First-principles data

Diffusion of interstitial B in tetragonal Ta (space group P4₂/mnm) (in the slowest direction, along [001]) was studied in r2SCAN + harmonic transition-state theory (remark: this method missed its lab check on diffusivities), where its log₁₀ D (D in m²/s) at 100 °C equals -20.9, its log₁₀ D (D in m²/s) at 400 °C equals -14.3, its log₁₀ D (D in m²/s) at 800 °C equals -11.3, its diffusion Ea (local Arrhenius slope, 400 °C) equals 1.09 eV and its log10 of the diffusion pre-exponential factor D0 (m²/s) at 400 °C equals -6.1.